orthorhombic B3 C2 Y2 (Cmmm) by DFT-r2SCAN => resistivity at 300 K of a square wire 8 nm wide in r2SCAN, with any correction for spin-orbit coupling 27.3 μΩ cm, Drude lifetime of the electrons at 300 K in r2SCAN, with any correction for spin-orbit coupling 10.0 fs, phonon-limited resistivity at 77 K by Ziman's formula in r2SCAN, with any correction for spin-orbit coupling 1.36 μΩ cm, plasma energy in r2SCAN, with any correction for spin-orbit coupling 4.74 eV, rise of the phonon-limited resistivity with temperature at 300 K in r2SCAN, with any correction for spin-orbit coupling 0.477 % per K, ratio of the highest to the lowest resistivity by direction 1.93
rhombohedral Mo1 O6 V3 (R32) by r2SCAN+U+rVV10, with HSE06's ε∞ => largest longitudinal piezoelectric voltage coefficient 0.5 mV m/N, largest coupling of a longitudinal thickness vibration 0.0 %, largest coupling of a shear thickness vibration 0.0 %, largest harvesting figure e31,f²/ε 0.1 GPa
orthorhombic Al1 As2 Na3 (Ibam) by r2SCAN+rVV10 => density 2.88 g/cm³, energy above competing phases -40 meV/atom, cohesive energy 2.86 eV/atom [lab value: density = 2.8 g/cm³ (orthorhombic, calculated from lattice parameters, X-ray)]
Ca2FeIrO6 double perovskite (111) surface by DFT-r2SCAN => surface energy 1.27 J/m²
monoclinic Ge3 Ni5 (C2/c) by DFT-r2SCAN => energy of formation -0.27 eV per atom
Cd5Te4S (P3m1) by a fit to the RPA's screening (on r2SCAN's bands) => inverse range of the screening 1.14 Å⁻¹
tetragonal Al2 Ga1 Ti1 (P4/mmm) by DFT-r2SCAN => net moment 0.00 μB per atom
monoclinic Al2 S2 Te1 (Cc) by DFT-HSE06 => energy of formation -0.94 eV per atom
orthorhombic Au2 Ba3 Sn3 (001) surface (Cmcm) by DFT-PBEsol => surface energy 0.51 J/m²
Th5Ge4As (Immm) by Eliashberg theory (on r2SCAN's linear response, with PBEsol's spin-orbit correction) => Sommerfeld coefficient γ in r2SCAN, with any correction for spin-orbit coupling 12.35 mJ/(mol K²), superconducting temperature by anisotropic Eliashberg theory in r2SCAN, with any correction for spin-orbit coupling 0.0 K, electron-phonon coupling λ 0.25, superconducting temperature by isotropic Eliashberg theory 0.0 K, product of λ and the phonons' mean square energy in r2SCAN, with any correction for spin-orbit coupling 72 meV², logarithmic mean energy of the phonons that couple in r2SCAN, with any correction for spin-orbit coupling 15.1 meV
Ca4SiAs (P4/mmm) by r2SCAN+rVV10 => volume 28.9 Å³ per atom
rhombohedral NaN3 by r2SCANh => static permittivity 4.6 [lab value: static permittivity = 6.4]